| crystal | symmetry | case | theory | remark | result |
|---|---|---|---|---|---|
| SmOF | R-3m | F vacancy | r²SCAN with HSE06 band edges | further charges may be stable | number of unpaired electrons in the +1 charge state 0.00; number of unpaired electrons in the 0 charge state 1; number of unpaired electrons in the -1 charge state 0.00 |
| (10-11) Lu2CoAl3 surface | P63/mmc, No. 194 | terminated by a half layer of Co over Al | r2SCAN meta-GGA | - | site-projected magnetic moment of the outermost Co atoms 1.43 μB |
| (11-2) SrSi(AsO4)2 surface | C2/m, No. 12 | terminated by O over O | r2SCAN meta-GGA | - | outward shift δz of outer O atoms with respect to mid-slab -0.18 angstrom |
| Dy(IO3)3 | P21/c | S on O's site, site 4e at 0.37 0.66 0.05 | r²SCAN with HSE06 band edges | further charges may be stable; 4f levels left out | transition level ε(2+/4+) measured from the VBM 1.36 eV; transition level ε(2+/4+) measured down from the CBM 3.54 eV; transition level ε(0/2+) measured from the VBM 1.57 eV; transition level ε(0/2+) measured down from the CBM 3.33 eV |
| Ca3Al2O6 | I4/mmm | La on Ca's site, site 4e at 0 0 0.18 | r²SCAN with HSE06 band edges | - | emission FWHM at room temperature for hole capture in charge state 0 0.79 eV |
| β-Si3N4 | P63/m | P on Si's site next to interstitial O | HSE06 hybrid DFT | - | transition level ε(0/+) measured from the VBM 1.36 eV; transition level ε(0/+) measured down from the CBM 4.42 eV; transition level ε(−/0) measured from the VBM 1.65 eV; transition level ε(−/0) measured down from the CBM 4.13 eV |
| C8H12MnN10O2 | Cc | (010) surface, ending in H over H, H, H, 2 C, NH, N (out of ON2), C, C, H, N, ON (out of ON2), N, Mn and H, from the bulk band edges | HSE06 hybrid DFT | - | ionisation energy 5.43 eV |
| NaTa3O8 | Ibam, No. 72 | O interstitial, in the growth limit that most favours this defect | r²SCAN with HSE06 band edges | - | defect formation energy of the +3 charge state for E_F at the valence band edge 0.21 eV; defect formation energy of the +2 charge state for E_F at the valence band edge 0.74 eV; defect formation energy of the +1 charge state for E_F at the valence band edge 1.79 eV; defect formation energy of the 0 charge state for E_F at the valence band edge 2.60 eV; defect formation energy of the -1 charge state for E_F at the valence band edge 6.28 eV; defect formation energy of the -2 charge state for E_F at the valence band edge 8.30 eV |